Calculated properties

| Crystal | Symmetry | Theory | Near-Fermi-level density of states (DOS, window half-width ≈ 0.4 eV) [states/eV per atom] |
|---|---|---|---|
| NbW3O8 | Cm | r²SCAN | 0.292 |